ZrLaSi in P4/nmm by r2SCAN => a-axis lattice constant 4.325 angstrom, unit cell dimension c 8.067 angstrom, density 5.684 g cm⁻³, mean nearest-neighbour distance 2.973 angstrom, average nearest-neighbor distance around Zr (CN = 8) 2.954 angstrom
(110)-oriented AlRu₄Nb₃ surface in P4/mmm, 6.5 Å thick by HSE06 (remark: doubtful: it includes the strain energy of another functional's geometry) => γ_surf 2.39 J/m2